Computed values

Task: estimate the DFT (PBEsol) result for the (001) surface plane of B20 cobalt monosilicide [P2₁3] (thickness t = 6.6 Å).
Answer: WF 4.65 eV
Measurements on CoSi (P213) find a work function of 4.87 eV (polycrystal).

Task: estimate the DFT (PBEsol) result for Al₂Co [P3̄m1].
Answer: net magnetic moment μ 0.14 μ_B/atom

Task: estimate the PBE+D3(BJ) result for a neutral Se vacancy (site 2 of 4) in MoSSe [P3m1] (36-atom host supercell).
Answer: average nearest-neighbor outward relaxation at the defect site -0.028 Å and max. displacement of host atoms 0.038 Å

Task: estimate the r2SCAN meta-GGA result for a neutral Sn-on-Si antisite (site 1 of 7) in SnGe4Si7 [P1] (24-atom cell, from the pure elements).
Answer: E_form 0.53 eV

Q: What does DFT (PBEsol) give for Ir-site Ag in C15 Ir₂Sr (on 1 of 16 sublattice sites)?
A: The a is 7.673 Å, the avg. dopant–NN distance (6 neighbors) is 2.805 Å and the change in cell volume per atom is 1.013 %.

Q: What does DFT (PBEsol) give for Sb-site Sn in AlSb (aluminum antimonide) [P3m1] (biaxial ε_∥ = -0.75% on (0001), doping level 1/18)?
A: The a is 4.317 Å, the c-axis lattice parameter is 7.172 Å, the avg. dopant–NN distance (4 neighbors) is 2.632 Å and the change in cell volume per atom is 0.261 %.

Task: estimate the DFT (PBE) result for the (010) surface plane of BeS₂SeZn₂ [Imm2] (thickness t = 22.2 Å).
Answer: VBM depth below vacuum 5.84 eV

Task: estimate the LAK result for Al₂Ni [I4/mmm].
Answer: electronic density of states near the Fermi level (within about 0.4 eV) 0.261 states/eV per atom